## one Au atom on free-standing pristine monolayer 1T-PtS2
RPBE on r2SCAN+rVV10 geometries results
remark: not checked against measurements
permeation barrier across the sheet, referenced to the landing site: 2.45 eV

## one In atom on free-standing monolayer h-BN with a six-atom hole (one ring) whose 6 rim atoms each carry one H
r2SCAN+rVV10 results
remark: not checked against measurements
permeation barrier across the sheet, referenced to the landing site: 1.42 eV

## one Y atom on free-standing monolayer 1H-MoS2 with two S vacancies, one in each face and as close as they can be
RPBE on r2SCAN+rVV10 geometries results
remark: not checked against measurements
permeation barrier across the sheet, referenced to the landing site: 5.24 eV

## one Ir atom on free-standing pristine hexagonal bilayer SiO2
rev-vdW-DF2 on r2SCAN+rVV10 geometries results
remark: not checked against measurements; the top is a crossing of two electronic states; a trap on the path costs more to leave; assumes that the spin changes freely
permeation barrier across the sheet, referenced to the landing site: 0.27 eV